α-quartz silicon(IV) oxide [P3<sub>2</sub>21, trigonal], aluminum-for-silicon substitution neighboring copper at an interstitial site, charge -1, spin 1/2, about C2 symmetry, nucleus: O with 2 Si at 1.60 to 1.72 Å, 2.54 Å from the atom with the most spin, mean of 2 alike
functional: HSE06
remark: this charge is never the stable one
atomic p spin population ρ<sub>p</sub> (PAW sphere): 0.113 electrons

β-trisilicon tetranitride [P6<sub>3</sub>/m, hexagonal], antisite nitrogen on the silicon sublattice, charge -2, spin 1/2, about C1 symmetry, nucleus: N with 2 Si at 1.61 to 1.62 Å, 2.58 Å from the atom with the most spin
functional: HSE06
atomic p spin population ρ<sub>p</sub> (PAW sphere): 0.017 electrons

monoclinic HfO2 [P21/c], C on O's site next to C on O's site, charge +1, spin 1/2, on the O site with 3 Hf at a mean 2.08 Å and the O site with 3 Hf at a mean 2.08 Å, about C1 symmetry, nucleus: O with 4 Hf at 2.13 to 2.30 Å, 2.73 Å from the atom with the most spin
functional: HSE06
atomic p spin population ρ<sub>p</sub> (PAW sphere): 0.008 electrons

alpha-Al2O3 [R-3c], Mg on Al's site next to interstitial H, charge +2, spin 1, about C1 symmetry, nucleus: O with 4 Al at 1.87 to 2.02 Å, 2.48 Å from the atom with the most spin
functional: HSE06
atomic p spin population ρ<sub>p</sub> (PAW sphere): 0.115 electrons